Computed values

trigonal Ta₃SBr₆Cl (space group P3m1)
functional: r2SCAN+rVV10
closest Ta–S contact distance: 2.39 Å
closest Ta–Br contact distance: 2.54 Å
closest Ta–Cl contact distance: 2.71 Å

monoclinic ordered SnTe₀.₂₅Se₀.₇₅ (space group Pm)
functional: r2SCAN+rVV10
closest Sn–Se contact distance: 2.85 Å
closest Sn–Te contact distance: 3.05 Å

trigonal HgLaCsCl₆ (space group P3̄1c)
functional: r2SCAN+rVV10
closest Hg–Cl contact distance: 2.69 Å
closest La–Cl contact distance: 2.80 Å
closest Cs–Cl contact distance: 3.43 Å

Ti6NiGa2 (space group P-62m)
functional: r2SCAN meta-GGA
closest Ti–Ni contact distance: 2.43 Å
closest Ti–Ga contact distance: 2.73 Å